Computed values

Compound	System	Theory	Remark	Result
free pair of neutral rubidium and bismuth atoms	zero of energy at infinitely separated atoms, lowest electronic state obtained	scalar-relativistic PBE0	not checked against measurements; lacks spin-orbit coupling, which matters here	potential energy of interaction with the atoms 1.8 Å apart 15.07 eV; potential energy of interaction with the atoms 2 Å apart 7.443 eV; potential energy of interaction with the atoms 2.2 Å apart 3.690 eV; potential energy of interaction with the atoms 2.4 Å apart 1.873 eV; potential energy of interaction with the atoms 2.6 Å apart 0.546 eV; potential energy of interaction with the atoms 2.8 Å apart -0.192 eV
free pair of neutral oxygen and lead atoms	zero of energy at infinitely separated atoms, lowest electronic state obtained	scalar-relativistic PBE0	not checked against measurements	potential energy of interaction with the atoms 0.2 Å apart 10296.8 eV; potential energy of interaction with the atoms 0.25 Å apart 6403.3 eV; potential energy of interaction with the atoms 0.3 Å apart 4143.2 eV; potential energy of interaction with the atoms 0.35 Å apart 2796.5 eV; potential energy of interaction with the atoms 0.4 Å apart 1963.0 eV; potential energy of interaction with the atoms 0.45 Å apart 1417.2 eV
free pair of neutral technetium and hafnium atoms	zero of energy at infinitely separated atoms, lowest electronic state obtained	scalar-relativistic LDA	not checked against measurements; lacks spin-orbit coupling, which matters here	potential energy of interaction with the atoms 1.8 Å apart -4.804 eV; potential energy of interaction with the atoms 2 Å apart -6.593 eV
an isolated pair of neutral K and Ru atoms	lowest electronic state found, relative to the separate atoms	scalar-relativistic r2SCAN	not checked against measurements	potential energy of interaction with the atoms 1.2 Å apart 46.53 eV; potential energy of interaction with the atoms 1.3 Å apart 30.14 eV; potential energy of interaction with the atoms 1.4 Å apart 19.13 eV; potential energy of interaction with the atoms 1.5 Å apart 11.76 eV; potential energy of interaction with the atoms 1.6 Å apart 7.020 eV; potential energy of interaction with the atoms 1.8 Å apart 2.307 eV
free pair of neutral germanium and lutetium atoms	zero of energy at infinitely separated atoms, lowest electronic state obtained	scalar-relativistic PBE0	not checked against measurements	potential energy of interaction with the atoms 0.35 Å apart 7951.5 eV; potential energy of interaction with the atoms 0.4 Å apart 5358.9 eV; potential energy of interaction with the atoms 0.45 Å apart 3747.2 eV; potential energy of interaction with the atoms 0.5 Å apart 2691.3 eV; potential energy of interaction with the atoms 0.6 Å apart 1442.3 eV; potential energy of interaction with the atoms 0.7 Å apart 789.0 eV
free pair of neutral silicon and cesium atoms	zero of energy at infinitely separated atoms, lowest electronic state obtained	scalar-relativistic LDA	not checked against measurements	potential energy of interaction with the atoms 0.25 Å apart 8065.9 eV; potential energy of interaction with the atoms 0.3 Å apart 5375.6 eV; potential energy of interaction with the atoms 0.35 Å apart 3680.9 eV; potential energy of interaction with the atoms 0.4 Å apart 2579.9 eV; potential energy of interaction with the atoms 0.45 Å apart 1868.6 eV; potential energy of interaction with the atoms 0.5 Å apart 1397.8 eV
an isolated pair of neutral S and Xe atoms	lowest electronic state found, relative to the separate atoms	scalar-relativistic ωB97M-V	not checked against measurements	potential energy of interaction with the atoms 0.6 Å apart 930.6 eV; potential energy of interaction with the atoms 0.7 Å apart 563.2 eV; potential energy of interaction with the atoms 0.8 Å apart 358.6 eV; potential energy of interaction with the atoms 0.9 Å apart 241.2 eV; potential energy of interaction with the atoms 1 Å apart 165.6 eV; potential energy of interaction with the atoms 1.1 Å apart 114.3 eV
free pair of neutral calcium and hafnium atoms	zero of energy at infinitely separated atoms, lowest electronic state obtained	scalar-relativistic PBE0	not checked against measurements; lacks spin-orbit coupling, which matters here	potential energy of interaction with the atoms 1.6 Å apart 12.44 eV; potential energy of interaction with the atoms 1.8 Å apart 5.802 eV; potential energy of interaction with the atoms 2 Å apart 2.722 eV; potential energy of interaction with the atoms 2.2 Å apart 1.356 eV; potential energy of interaction with the atoms 2.4 Å apart 0.497 eV; potential energy of interaction with the atoms 2.6 Å apart -0.069 eV
free pair of neutral argon and cadmium atoms	zero of energy at infinitely separated atoms, lowest electronic state obtained	scalar-relativistic Hartree-Fock	not checked against measurements; the basis may hold a barely bound electron too tightly	potential energy of interaction with the atoms 0.45 Å apart 2103.5 eV
free pair of neutral phosphorus and strontium atoms	zero of energy at infinitely separated atoms, lowest electronic state obtained	scalar-relativistic Hartree-Fock	not checked against measurements	potential energy of interaction with the atoms 1.8 Å apart 6.998 eV; potential energy of interaction with the atoms 2 Å apart 3.610 eV; potential energy of interaction with the atoms 2.2 Å apart 1.771 eV; potential energy of interaction with the atoms 2.4 Å apart 0.438 eV
an isolated pair of neutral Se and Sn atoms	lowest electronic state found, relative to the separate atoms	scalar-relativistic Hartree-Fock	not checked against measurements	potential energy of interaction with the atoms 2.2 Å apart -2.131 eV
free pair of neutral chromium and iodine atoms	zero of energy at infinitely separated atoms, lowest electronic state obtained	scalar-relativistic MP2	not checked against measurements; less sure, as one determinant describes the pair poorly	potential energy of interaction with the atoms 0.4 Å apart 3841.8 eV